Calculated properties

PBEsol gives Sc3Cu5 in P4/mmm an average formation energy E_f for a vacancy set of 1.45 eV.

r2SCAN predicts that Al3ZnZr12 in Im-3m has an average formation energy E_f for a vacancy set of 2.33 eV.

r2SCAN predicts that Fe2Mn4Nb3HfSi2 in Cm has an average formation energy E_f for a vacancy set of 2.76 eV.

r2SCAN gives Al3Pa in Pm-3m an average formation energy E_f for a vacancy set of 1.81 eV.